Within r²SCAN, Sn4Au5Sb (space group R-3m) is found to have a K0 of 84 GPa.
Within r²SCAN+rVV10, InGa2As3 (space group Cc) is found to have a K0 of 69 GPa.